Simulation summary

rev-vdW-DF2 run on low-cristobalite SiO₂(101) (single-silanol coverage: 4.9 nm⁻²), band of the Si-O stretch of OH bonded to Si (mixed with the motion of the slab's own bonds; bend of OH bonded to Si; the lower in wavenumber of 2 such; one mode per cell) at the reacting site after the step O-HfI3* + H → O-HfI2* + HI (earlier: HfI4 binds at O-H and loses I as HI), computational cell 1.6 nm² in area (remark: such values missed their lab check in r2SCAN+rVV10; the product may have lower forms; less sure, as it couples to atoms that were held) finished: harmonic wavenumber = 851 cm-1